Simulation summary

| Crystal | Symmetry | Case | Theory | Remark | Result |
|---|---|---|---|---|---|
| Ti5Si2C3 MAX phase | - | - | PBEsol+DMFT at 600 K with a fixed double counting, paramagnetic | - | paramagnet's gap by DMFT 0.0 eV; mass enhancement by DMFT 1.11; electronic heat capacity coefficient γ by DMFT, per formula unit 6.7 mJ/(mol K²); largest instantaneous local moment along one axis by DMFT 1.56 μB; paramagnet's largest lasting local moment along one axis by DMFT 0.08 μB |
| AgScMoO5 (silver scandium molybdenum oxide) | Pca2_1 | - | the learned potential PET-MAD, at its own relaxed structure and not DFT's | - | volume in a learned potential, at its own relaxed structure 12.69 Å³ per atom; formation energy in a learned potential, at its own relaxed structures -2.296 eV per atom; energy above rivals in a learned potential, at its own relaxed structures 36 meV per atom |
| BN | Amm2 | (010)-oriented surface, alternative slab cut | r²SCAN | - | surface energy 0.53 J/m2 |
| FeAuTe2 (iron gold telluride) | I-42d | - | HSE06 | - | calculated band gap 0.78 eV |
| AlVO3 | C2/c | - | r²SCAN+U | - | calculated band gap 1.59 eV |
| HfZr3C2 (hafnium zirconium carbide) | Amm2 | - | r²SCAN | - | volume 17.0 Å³/atom |
| AuScTe3 (gold scandium telluride) | Cm | without spin polarization | r²SCAN+rVV10 | - | density 7.12 g/cm³; cohesive energy 3.80 eV/atom; states at Fermi level 0.244 per eV per atom |
| Pd3Sn2Se2 (palladium tin selenide) | R-3m | - | r²SCAN+rVV10 | - | net moment 0.00 μB/atom |
| Li22Cu4O13 | I4/m | - | r²SCAN | - | density 2.91 g/cm³; energy above competing phases 104 meV/atom; cohesive energy 3.90 eV/atom |
| BaB6O | P4/mmm | - | r²SCAN | - | shear modulus 70.7 GPa; Young's modulus 182 GPa |
| ZrMoO5 (zirconium molybdenum oxide) | P-1 | - | r²SCAN+rVV10 | - | volume 13.6 Å³/atom |
| MgZn3Se4 (magnesium zinc selenide) | P-43m | (211)-oriented surface | r²SCAN | - | surface energy 0.65 J/m2 |
| intermetallic Mn3FeAl11 | P1 | double counting: fixed, bands: r2scan, kelvin: 600 | r²SCAN+DMFT at 600 K with a fixed double counting | - | magnetic ions' share of the states at the poorer edge of the gap by DMFT, taken as 0 if there is no gap or a wide band sets it 0.00 % |
| Ag2CuSbO4 | P2/c | - | r²SCAN+rVV10 | - | energy of formation -0.86 eV/atom |
| SrCrTiO6 (strontium chromium titanium oxide) | P-1 | - | r²SCAN | - | energy of formation -2.67 eV/atom |
| Mn2InGaAl2Te6Se2 | Pm | - | r²SCAN+rVV10 | - | net moment 0.00 μB/atom |
| K2Co3(P2O7)2·2H2O | P2_1/c | - | r²SCAN+U | - | net moment 0.00 μB/atom |
| InTi2Se4 | Fd-3m | (311) surface | r²SCAN | - | surface energy 0.41 J/m2 |
| Pm3Yb3TlPbN2 | R-3m | - | r²SCAN+rVV10 | - | density 10.03 g/cm³; states at Fermi level 1.008 per eV per atom |
| InSi6 (indium silicide) | R3 | - | r²SCAN | - | net moment 0.00 μB/atom |
| Rb3AgO (rubidium silver oxide) | Pm-3m | (111)-oriented surface | r²SCAN | perhaps lowered by a distortion | surface energy 0.20 J/m2 |
| PtSi3 (platinum silicide) | R-3m | - | r²SCAN | - | energy of formation -0.32 eV/atom |
| Ba3Fe2Sc2Ge2O5 | I4/mmm | - | r²SCAN | - | largest atomic moment 2.93 μB; magnetisation 0.00 T; size of the spin polarisation at Fermi level 0.00 %; lead of parallel spins over the best other order -163 meV per magnetic atom |
| Ni2PtO4 | Cmmm | transition: Néel | HSE06 fit to orders | - | mean-field Néel temperature by the fit to orders in HSE06 309 K; Curie-Weiss temperature by the fit to orders in HSE06 -324 K; magnon bandwidth by the fit to orders in HSE06 87 meV; magnon speed by the fit to orders in HSE06 31.1 km/s |